Calculated properties

At the dielectric-dependent PBE0 level, an Al0.9Hf0.1O1.55 gate dielectric on InGaAs2 (remark: a learned potential made the glass; this method failed its lab check) shows a calculated energy gap of the insulator of 7.106 eV.

At the r2SCAN level, the TiPt3/SiGe(110) interface shows an energy per unit interface area of 0.15 J m-2.

At the r2SCAN+rVV10 level, BaTiO3(100) [Amm2] covered by ScPt3(100) [Pm-3m] shows a minimum atom–atom distance between film and substrate of 2.28 Å and an interfacial dipole of 0.19 eV.

At the r2SCAN+rVV10 level, VTc(111) [Pm-3m] covered by TaSi2(0001) [P6_422] shows a work of separation (WoS) of 4.94 J m-2, a minimum atom–atom distance between film and substrate of 2.35 Å and a work function difference (film minus the substrate) of 0.23 eV.

According to r2SCAN, the ScZn/InGaP2(001) interface has an energy per unit interface area of -0.74 J m-2.

According to r2SCAN with HSE06 band edges, RhGa on GaAs(001) (remark: this method failed its lab check) has an n-type barrier height of 0.59 eV and a p-type barrier height of 0.63 eV.

According to r2SCAN+rVV10 with HSE06 band edges, Pnnm Zr2Se(010) on P63/mmc MoTe2(0001) (remark: this method failed a lab check: a barrier's change between two metals on one substrate) has an n-type barrier height of 0.29 eV and a p-type barrier height of 0.91 eV.

At the r2SCAN+rVV10 level, SrSiO3(11-1) [C2/c] covered by LaNi2(100) [Fd-3m] (remark: this method failed a lab check: work of separation) shows a work of separation (WoS) of 0.89 J m-2.

At the r2SCAN+rVV10 with HSE06 band edges level, Pnma CaTiO3(010) on Pm-3m SrMnO3(100) shows a VBO (film − the substrate) of -0.32 eV and a CBO (film − the substrate) of 1.65 eV.

At the r2SCAN+rVV10 with HSE06 band edges level, GaAs(111)B [F-43m] grown on RuAl2(001) [Fddd] shows a VBO (film − the substrate) of -0.75 eV and a CBO (film − the substrate) of -0.04 eV.

According to r2SCAN+rVV10, Pm-3m ScPt3(110) on Pm-3n W(110) has a work of separation (WoS) of 5.23 J m-2, a minimum atom–atom distance between film and substrate of 2.57 Å and a work function difference (film minus the substrate) of 0.06 eV.

At the r2SCAN level, the Mg5Ga2/SiGe(001) interface shows an energy per unit interface area of 0.61 J m-2.

At the r2SCAN level, LuSi on Si(001), with segregated W shows an energy per unit interface area of 1.16 J m-2.

At the r2SCAN+rVV10 level, SrS2(112) [I4/mcm] covered by Fe(100) [Im-3m] (remark: this method failed a lab check: work of separation) shows a work of separation (WoS) of 2.38 J m-2.

According to r2SCAN, crystalline NbPt on amorphous Al2O3 (remark: a learned potential made the glass) has a workfunction of the detached gate metal of 4.459 eV and a work of separation W_sep without relaxation of 2.538 J m-2.

According to r2SCAN, the Nb3Ge/O-terminated diamond(111) interface has an energy per unit interface area of -4.05 J m-2.